Computed values

compound, case, theory, remark, result
bare Ru(0001), "C atom (bonded to H, 2 C and Hf; one of 9 alike) of intact adsorbed HfCp2Cl2, coverage 0.99 per nm²", r²SCAN+rVV10, "at best metastable, as a reacted form is lower", C-H bond distance 1.08 Å; shortest C–C bond 1.40 Å; longest C–C bond 1.42 Å; C-Hf bond distance 2.57 Å; height above the topmost non-hydrogen atom of the adsorbate-free surface 3.3 Å
α-cristobalite SiO2(101) with 2.4 OSiMe3 and 2.4 OH per nm², "C atom (in CHF2; bonded to H and 2 F, and to C of the surface) of reacted CF2 (turned into CHF2 (with H from the slab, on C)), coverage 0.61 per nm²", r²SCAN+rVV10, one of several forms of this termination; other products may be lower, C-H bond distance 1.09 Å; shortest C-F bond distance 1.37 Å; distance from C to its farthest bonded F neighbor 1.39 Å; bond length from adsorbate C to surface C 1.50 Å; height above the topmost non-hydrogen atom of the adsorbate-free surface -0.4 Å